crystal & symmetry & theory & lanthanum 5d occupation number per atom & centroid of the occupied La 5d PDOS (EF = 0) [eV] & lanthanum 4f occupation number per atom & centroid of the occupied La 4f PDOS (EF = 0) [eV] & rhodium 4d occupation number per atom & centroid of the occupied Rh 4d PDOS (EF = 0) [eV] \\
\hline
orthorhombic Rh₅La & Imma, No. 74 & r²SCAN & 2.0 & -2.58 & 0.2 & -1.75 & 8.2 & -2.56 \\